Computed values

diffusive transport of phosphorus along the Σ3[11̄0](111) symmetric tilt GB in molybdenum (bcc); DFT (PBEsol) (remark: the same calculation in r2SCAN missed its lab check); segregation energy relative to the most stable site in bulk Mo (negative = favourable) -1.58 eV